Simulation summary

[HSE06@PBE] ordered Hf₀.₇₅Zr₀.₂₅O₂ (I4̄2m, tetragonal): theoretical band gap = 6.41 eV